Computed values

crystal	case	functional	crystal lattice energy from the HSE06 hybrid functional without van der Waals corrections [kJ mol⁻¹]
cyclododecasulfur (sulphur)	scheme: MBD, parts: molecules	HSE06 without dispersion (on r²SCAN+rVV10's structures)	-21.2